Computed values

LDA gives Ag2AlTi in P4mm a density of states within about 0.2 eV of the Fermi level of 0.613 states/eV per atom and a mean Fermi velocity of 3.940 10⁵ m/s.
PBE predicts that Al5MoTi2 in P4/mmm (remark: doubtful: the average over energy may be far from the value at the Fermi level itself, and can even change the other way) has a density of states within about 0.2 eV of the Fermi level of 0.552 states/eV per atom.